Simulation summary

| formula | symmetry | system | functional | remark | formation enthalpy [eV] |
|---|---|---|---|---|---|
| monoclinic AlHf2ORbS5 | Cm, #8 | point defect V_S[0] (next to 1 Al), supercell size: 30 atoms, reference: pure elements | GGA-PBE | - | 3.07 |
| LuSc2F9 | Cmmm | neutral Lu interstitial, 24-atom cell, from the pure elements | GGA-PBE | doubtful: it includes the strain energy of another functional's geometry | 2.37 |
| SrNi2As2 | I4/mmm | neutral Sr vacancy, 25-atom cell, from the pure elements | GGA-PBE | - | 3.05 |
| rhombohedral ordered In0.5Ga0.5Te | R-3m, #166 | point defect V_In[0], supercell size: 28 atoms, reference: pure elements | MACE-MPA-0 (machine-learned potential) | - | 0.67 |
| rhombohedral CdF6Pt | R-3, #148 | point defect V_Cd[0], supercell size: 32 atoms, reference: pure elements | SevenNet-0+D3(BJ) (machine-learned potential) | - | 5.75 |
| CsCl-type GaRu | - | point defect V_Ga[0], 32-atom host supercell, Ru-rich regime | GGA-PBE | - | 2.50 |
| tetragonal In5IrLa | P4/mmm, #123 | point defect V_La[0], supercell size: 28 atoms, reference: pure elements | PET-MAD-S 1.6 (machine-learned potential) | - | 3.00 |
| rhombohedral ordered Ge1.5SnSi0.5N4 | R-3m, #166 | point defect V_N[0] (next to 2 Ge, 1 Si and 1 Sn), supercell size: 28 atoms, reference: pure elements | GGA-PBE | - | 1.50 |